Computed values

Q: What does SevenNet-0 (machine-learned potential) give for a neutral molybdenum vacancy defect in ordered W0.875Mo0.125 (Im-3m) (W-rich environment, 32 atoms per supercell)?
A: The defect formation enthalpy ΔH_f is 2.93 eV.

Task: estimate the TM result for neutral antisite gallium on the silver sublattice in Sc2AgGa (Fm-3m) (supercell size: 32 atoms, reference: pure elements) (remark: doubtful: it includes the strain energy of another functional's geometry).
Answer: defect formation enthalpy ΔH_f -0.74 eV

Task: estimate the rVV10 result for a neutral Se vacancy (site 1 of 3) in Ga4Se3S (P-6m2) (48-atom cell, from the pure elements).
Answer: defect formation enthalpy ΔH_f 2.53 eV

Task: estimate the r2SCAN result for neutral antisite cadmium on the zinc sublattice (site 3 of 5) in ordered Cd0.375Zn0.625S0.625Se0.375 (Cm) (supercell size: 32 atoms, reference: pure elements).
Answer: defect formation enthalpy ΔH_f 0.31 eV

Q: What does PBEsol give for a neutral Pd interstitial in PdAgF4 (P21/c) (24-atom cell, from the pure elements)?
A: The defect formation enthalpy ΔH_f is 1.82 eV.

Task: estimate the r2SCAN result for a neutral S vacancy (site 2 of 3) in TaMoS3Te (Imm2) (24-atom cell, from the pure elements) (remark: doubtful: it includes the strain energy of another functional's geometry).
Answer: defect formation enthalpy ΔH_f 3.29 eV

Q: What does LDA give for a neutral bismuth vacancy defect in LaBiO3 (P2_1/c) (supercell size: 40 atoms, reference: pure elements) (remark: doubtful: it includes the strain energy of another functional's geometry)?
A: The defect formation enthalpy ΔH_f is 3.44 eV.

Task: estimate the MS-PBEl result for a neutral platinum vacancy defect in Ca2PtPdSn4 (Amm2) (supercell size: 32 atoms, reference: pure elements) (remark: doubtful: it includes the strain energy of another functional's geometry).
Answer: defect formation enthalpy ΔH_f 2.15 eV

Q: What does r2SCAN+rVV10 give for a neutral argon interstitial in Rb2ZrBr6 (I4/m) (supercell size: 36 atoms, reference: pure elements)?
A: The defect formation enthalpy ΔH_f is 1.06 eV.

Q: What does HSE06 give for a neutral silver vacancy defect in NaAgF2 (P6_3/mmc) (supercell size: 32 atoms, reference: pure elements) (remark: doubtful: it includes the strain energy of another functional's geometry)?
A: The defect formation enthalpy ΔH_f is 1.30 eV.

Task: estimate the r2SCAN-L result for neutral antisite chlorine on the technetium sublattice in TcF2Cl2 (Cmmm) (supercell size: 30 atoms, reference: pure elements) (remark: doubtful: it includes the strain energy of another functional's geometry).
Answer: defect formation enthalpy ΔH_f 5.67 eV

Q: What does HSE06 give for a neutral Pt vacancy (site 1 of 4) in Hf2Pt9Bi (P4/mmm) (24-atom cell, from the pure elements) (remark: doubtful: it includes the strain energy of another functional's geometry)?
A: The defect formation enthalpy ΔH_f is 0.74 eV.

Task: estimate the r2SCAN result for a neutral platinum vacancy defect in a sheet of MnPt2Se6 (supercell size: 27 atoms, reference: pure elements).
Answer: defect formation enthalpy ΔH_f 3.27 eV

Q: What does r2SCAN give for neutral antisite aluminum on the scandium sublattice in ScTiAl6 (P4/mmm) (supercell size: 32 atoms, reference: pure elements)?
A: The defect formation enthalpy ΔH_f is 2.71 eV.

Q: What does BEEF-vdW give for a neutral Zn-on-Cu antisite in Cu2ZnSnSe2Te2 (Fmm2) (32-atom cell, from the pure elements) (remark: doubtful: it includes the strain energy of another functional's geometry)?
A: The defect formation enthalpy ΔH_f is -0.21 eV.

Task: estimate the r2SCAN result for neutral antisite iridium on the indium sublattice in IrInO4 (I4_1md) (supercell size: 24 atoms, reference: pure elements).
Answer: defect formation enthalpy ΔH_f 1.33 eV

Q: What does r2SCAN+SOC give for neutral antisite molybdenum on the tantalum sublattice (site 3 of 3) in Ta5Mo3 (P4/mmm) (Mo-rich environment, 32 atoms per supercell) (remark: doubtful: it includes the strain energy of another functional's geometry)?
A: The defect formation enthalpy ΔH_f is -0.32 eV.

Q: What does PBEsol give for a neutral hafnium vacancy defect (site 1 of 4) in ordered Hf0.875Zr0.125N (P-1) (supercell size: 32 atoms, reference: pure elements)?
A: The defect formation enthalpy ΔH_f is 2.30 eV.

Task: estimate the LDA result for a neutral tellurium vacancy defect in Ti2Te (I4/mmm) (Ti-rich environment, 27 atoms per supercell) (remark: doubtful: it includes the strain energy of another functional's geometry).
Answer: defect formation enthalpy ΔH_f 2.73 eV

Task: estimate the HSE06 result for neutral antisite tellurium on the zinc sublattice (site 7 of 7) in Zn7S6Te (R3m) (supercell size: 42 atoms, reference: pure elements).
Answer: defect formation enthalpy ΔH_f 3.38 eV

Q: What does PBEsol give for a neutral O interstitial in Mo4P3As5 (Cm) (36-atom cell, from the pure elements)?
A: The defect formation enthalpy ΔH_f is -0.96 eV.

Task: estimate the r2SCAN+rVV10 result for neutral antisite selenium on the lead sublattice (next to 2 S and 4 Te) in ordered PbS0.2Se0.4Te0.4 (Immm) (supercell size: 30 atoms, reference: pure elements) (remark: doubtful: it includes the strain energy of another functional's geometry).
Answer: defect formation enthalpy ΔH_f 1.84 eV

Task: estimate the r2SCAN result for a neutral germanium vacancy defect (site 1 of 5) in ordered Ge1.25Si1.75C (P1) (supercell size: 32 atoms, reference: pure elements) (remark: doubtful: a label or description may not fit the structure that was computed).
Answer: defect formation enthalpy ΔH_f 0.61 eV

Q: What does optB88-vdW give for neutral antisite magnesium on the germanium sublattice in MgRu2Ge2 (P4/mbm) (supercell size: 30 atoms, reference: pure elements) (remark: doubtful: it includes the strain energy of another functional's geometry)?
A: The defect formation enthalpy ΔH_f is -0.30 eV.